Calculated properties

Task: estimate the transition-state theory on optB88-vdW//r²SCAN+rVV10 result for the reaction SiMe3(NMe2) → SiMe3* + NMe2* (SiMe3(NMe2) = (dimethylamino)trimethylsilane) on bare WC(0001), ending in W (0.88 nm² cell, gas at 10 Pa) (remark: r2SCAN+rVV10 missed its lab check on sticking probabilities; a higher saddle may lie on the way; a lower, reacted state exists; an unconfirmed saddle; crowded by its periodic images; with estimated vibrations).
Answer: log10 of the net rate per site in s⁻¹ at 150 °C, ignoring competing reactions 1.3, log10 of the net rate per site in s⁻¹ at 250 °C, ignoring competing reactions 0.2, log10 of the net rate per site in s⁻¹ at 350 °C, ignoring competing reactions -0.8 and log10 of the net rate per site in s⁻¹ at 450 °C, ignoring competing reactions -2.7

Q: What does RPBE give for RuAl [No. 221] ((110)[001] shear loading, all other σij = 0) (remark: the same calculation in r2SCAN missed its lab check; in r2SCAN an instability sets in before the peak)?
A: The τ_ideal (true shear stress, first peak) is 16.2 GPa.

Task: estimate the HSE06 on r²SCAN geometries result for the I1 stacking fault on (0001) in InAs [P63mc] (remark: not checked against measurements).
Answer: planar fault energy -13.8 mJ/m²

Task: estimate the PBE0-D3(BJ) on r²SCAN+rVV10 geometries result for one HF molecule in hydrogen-free a-SiOC containing 9 at.% carbon (Si₄₂C₁₀O₆₄ cell) (energetically preferred site in one glass model, centered 2.59 Å from the nearest atom of the unperturbed network, closest approach H–O at 1.71 Å) (remark: not checked against measurements; the glass is a bond-switching model; for the intact gas, which may also react with the glass).
Answer: E_sol (vs. free gas, < 0 if bound) -0.44 eV

Task: estimate the transition-state theory on optB88-vdW//r²SCAN+rVV10 result for the reaction Ru(tmm)(CO)3 → Ru(CO)3* + tmm* (Ru(tmm)(CO)3 = tricarbonyl(trimethylenemethane)ruthenium) on bare C54-TiSi₂(001) slab (1.57 nm² supercell, gas pressure 10 Pa) (remark: r2SCAN+rVV10 missed its lab check on sticking probabilities; from a constrained structure, not a true saddle; the slab has a lower form; with estimated vibrations).
Answer: log10 of the net rate per site in s⁻¹ at 150 °C, ignoring competing reactions 4.2, log10 of the net rate per site in s⁻¹ at 250 °C, ignoring competing reactions 4.2, log10 of the net rate per site in s⁻¹ at 350 °C, ignoring competing reactions 4.1 and log10 of the net rate per site in s⁻¹ at 450 °C, ignoring competing reactions 4.1

Q: What does rev-vdW-DF2 give for gaseous InC9H23N2O in the saturated vapor over solid In2(C7H17N2O)2(Me)4 (C7H17N2O has SMILES CN(C)CC([O-])CN(C)C) (molecular crystal, space group P-1, 1 formula unit per primitive cell, an ordered model of a disordered crystal) (remark: this method missed its lab check on differences between like compounds; melting and decomposition are ignored; this method overstates metal-organics' vapor pressures, on average over tenfold; a very soft mode may overstate the entropy and pressure; this functional's sublimation energies depend on the pseudopotentials)?
A: The vapor mole fraction yi at P_sat = 1 Torr is 0.087.

Task: estimate the GGA-PBEsol result for the band of the symmetric C-H stretch of CH3 bonded to N (4 modes per cell) at the reacting site after the step O-H* + SiMe2(NMe2)2 → O-SiMe(NMe2)2* + CH4 on α-cristobalite SiO₂(101) surface with 4.9 single silanol groups per nm² (cell area 1.6 nm²) (remark: not checked against measurements; the product may have lower forms; rough, from few k-points).
Answer: total in-plane IR intensity per cell (both components added) 150 km/mol

Task: estimate the scalar-relativistic ωB97M-V result for an isolated pair of neutral Kr and Cs atoms (lowest electronic state found, relative to the separate atoms) (remark: not checked against measurements).
Answer: energy relative to the separated atoms at R = 0.3 Å 11430.0 eV, energy relative to the separated atoms at R = 0.35 Å 7804.6 eV, energy relative to the separated atoms at R = 0.4 Å 5365.4 eV, energy relative to the separated atoms at R = 0.45 Å 3813.5 eV, energy relative to the separated atoms at R = 0.5 Å 2813.6 eV and energy relative to the separated atoms at R = 0.6 Å 1644.2 eV

Q: What does r²SCAN-D4//ωB97X-D3(BJ) give for F atom loss from gaseous TiFCl to form TiCl (remark: not checked against measurements)?
A: The bond dissociation energy at 0 K is 6.40 eV.

Task: estimate the rev-vdW-DF2 result for MoH [No. 194] (remark: not checked against measurements).
Answer: harmonic ΔG of formation from Mo(s) + H₂(g) at 200 °C and 1 bar H₂ 0.143 eV per atom, harmonic ΔG of formation from Mo(s) + H₂(g) at 300 °C and 1 bar H₂ 0.176 eV per atom and harmonic ΔG of formation from Mo(s) + H₂(g) at 400 °C and 1 bar H₂ 0.208 eV per atom

Q: What does rev-vdW-DF2 give for the conversion of adsorbed Si₃H₈ and adsorbed chlorine into adsorbed SiH₃SiH₂SiH₂ and adsorbed HCl on Ni/Si-terminated NiSi(111) (remark: this method missed its lab check)?
A: The energy barrier measured from the isolated adsorbed reactants is 1.23 eV.

Task: estimate the r²SCAN+rVV10//rev-vdW-DF2 result for Al(CH₃)₃Br/Al₃Ti(110) (Al-terminated) (remark: the same calculation in rev-vdW-DF2 missed its lab check).
Answer: energy of formation from Al(s), HBr(g), CH₄(g) and H₂(g) -0.07 eV

Q: What does transition-state theory on HSE06-D3(BJ)//r²SCAN+rVV10 give for the reaction Ru(dmbd)(CO)3 → Ru(dmbd)(CO)2* + CO (Ru(dmbd)(CO)3 = tricarbonyl(2,3-dimethylbutadiene)ruthenium) on Si(100)-2×1:H, with a single H on every dimer atom (1.18 nm² supercell, gas pressure 10 Pa) (remark: not checked against measurements; with estimated vibrations)?
A: The activation energy from the local Arrhenius slope for gaseous product desorption at 250 °C is 0.16 eV and the lg(k_des/s⁻¹) for gaseous product desorption, T = 250 °C is 10.8.

Q: What does r²SCAN molecular dynamics give for the recoil ejection of SO from the surface of monolayer of MoS2, then modified (added O: 0.7 per nm²) (SO with 3 S-Mo bonds to the surface given 4.398 eV of translational energy straight out along the normal, its S starting 1.47 Å under the highest atom, single run in a 1.40 nm² cell at 0 K)?
A: The kinetic energy of the SO centre-of-mass motion normal to the surface after 14 fs is 2.76 eV, the kinetic energy of the SO centre-of-mass motion normal to the surface after 34.02 fs is 0.60 eV, the kinetic energy of the SO centre-of-mass motion normal to the surface after 91.02 fs is 0.15 eV and the kinetic energy of the SO centre-of-mass motion normal to the surface after 151.01 fs is 0.21 eV.

Task: estimate the r²SCAN+rVV10 result for the reaction Si-CH3 + HCl → Si-Cl + CH4 of one molecule with one Si-CH3 bond in hydrogenated amorphous silicon carbide (SiC:H) with 42% H (modelled as Si40C44H60) (at one 1.89 Å bond picked for a low product, with the attacked Si bonded to 4 C, and the leaving C to 3 H and 1 Si at angles of 104°, 109° and 122° to the bond, before the molecule comes) (remark: the glass is a bond-switching model).
Answer: attacked-Si Bader charge 2.79 e and net atomic charge of the leaving C from Bader analysis -0.72 e

Task: estimate the r²SCAN result for O on N's site next to Si on Al's site in wurtzite AlN [P63mc] (charge 0) (remark: such values missed their lab check, which had only other elements).
Answer: Al 2p XPS binding energy shift from the pristine host (initial-state approximation, one atom 2.1 Å away from the defect center) 0.22 eV, Al 2p XPS binding energy shift from the pristine host (initial-state approximation, one atom 2.2 Å away from the defect center) 0.21 eV, Al 2p XPS binding energy shift from the pristine host (initial-state approximation, one atom 2.3 Å away from the defect center) 0.04 eV, Al 2p XPS binding energy shift from the pristine host (initial-state approximation, one atom 2.9 Å away from the defect center) 0.22 eV, Al 2p XPS binding energy shift from the pristine host (initial-state approximation, one atom 3.3 Å away from the defect center) 0.22 eV and initial-state chemical shift of the Al 2p binding energy with respect to the defect-free host, averaged over 3 atoms located 4.1 Å from the center of the defect -0.06 eV

Q: What does rev-vdW-DF2//r²SCAN+rVV10 give for the reaction O-H* + Mo(PhEt)2 → O-Mo(PhEt)(PhEt·H)* (Mo(PhEt)2 = bis(ethylbenzene)molybdenum) at a full inhibitor layer of ethanol (bound by EtOH + OH* → C2H5O* + H2O; 5.4 per nm²) on amorphous Al₂O₃ surface bearing 7.2 OH groups per nm² (1.11 nm² supercell) (remark: not checked against measurements; a spectator ligand has slipped on or left its metal; from a constrained structure, not a true saddle; one patch of a glass that a learned potential made; the slab has a lower form)?
A: The apparent barrier (transition state vs. separated reactants) is 2.96 eV and the ETS(inhibited) − ETS(uninhibited), each at its best site is 2.50 eV.

Task: estimate the RPBE ΔSCF on r²SCAN+rVV10 geometries result for a surface Ti atom (bonded to 5 N, and to Br of the adsorbate; 0.1 Å below the adsorbate-free surface's top heavy atom; one of 4 alike) beside intact adsorbed HfBr4 on clean TiN(100) (coverage 0.86 × 10¹⁴ cm⁻²) (remark: its lab check passed, but had no case like this).
Answer: ΔBE(Ti 2p3/2) vs. the substrate peak 0.01 eV

Q: What does ωB97X-D3(BJ) give for the reactant complex for gas-phase abstraction from Ga(CH₃)₃ by OH to give Ga(CH₂)(CH₃)₂ and H₂O (S = 1/2)?
A: The entropy change from the isolated reactants at 298 K and 1 bar is -112.6 J/(mol K), the internuclear distance R(Ga–O) of the additional bond between the two reactant fragments is 1.82 angstrom, the Ga-O Mayer bond order (extra bond between the reactants) is 1.07, the overall charge on the first reactant's atoms by Hirshfeld (stockholder) partitioning is 0.28 e and the net spin population (α − β) on the first reactant moiety is 0.96.

Task: estimate the ωB97M-V//ωB97X-D3(BJ) result for the gas-phase dissociative electron attachment e⁻ + NiH(acac) → Ni(acac) + H⁻ (acac: acetylacetonato) (remark: not checked against measurements).
Answer: thermochemical threshold at 0 K 1.61 eV

Q: What does LAK on r²SCAN geometries give for a Zn atom (bonded to 4 O; 2.56 Å from the defect) at interstitial H (charge +1; as a hydroxyl; nearest metals Zn at 2.2 Å, Zn at 2.6 Å, In at 2.6 Å, In at 2.7 Å and In at 2.8 Å) in amorphous In-Ga-Zn oxide (In:Ga:Zn = 4:2:3) (remark: such values missed their lab check; a learned potential made the glass)?
A: The ⁶⁷Zn NQCC (C_Q) is 19.8 MHz.

Task: estimate the GGA-PBEsol result for a random distribution of Si on the Ta sublattice of TaSi₂ [No. 180] (Ta-site fraction 10%, overall site fraction 3.2/100) (remark: many defects may have changed form on relaxing).
Answer: RMS atomic displacement from lattice sites 0.13 angstrom and largest principal strain against the perfect crystal at equal volume (in any cell, uncertain by up to 2 points) 0.4 %

Task: estimate the ωB97M-V/C-PCM//B3LYP-D4 result for the rupture of the Si–Si bond in Si(SiH₃)₂(OH)-SiH₃ (a cluster representing silicon) by hydrolysis in aqueous medium with NH₃ as promoter (plus 3 explicit H2O, etchant conc. 1 M, proceeding associatively) (remark: this method missed its lab check; no saddle was found, so a constrained structure stands in for it).
Answer: free energy of the Si–Si cleavage transition state TS2 at 25 °C relative to the reactants at infinite separation 75.1 kJ/mol

Task: estimate the ωB97M-V/SMD//B3LYP-D4 result for Cl⁻-induced In–O bond scission in the In₂O₃ model cluster In(OH)₂(H₂O)-OIn(OH)₂(H₂O) in water (explicit solvation by 3 further H2O, 1 mol dm⁻³ etchant, mechanism in which the metal first coordinates the new ligand) (remark: this method missed its lab check; the metal has fewer neighbors than in many solids, so may react far more easily than its film; the metal may hold too few waters; ωB97M-V's barriers on metals are below measured ones; forms with a further bridge, which can be much lower, were left out).
Answer: largest free energy barrier at 25 °C measured from the reactants or any preceding minimum 47.9 kJ/mol and per-bond log10 TST rate (rate in s⁻¹) for 1 M etchant at T = 25 °C 4.4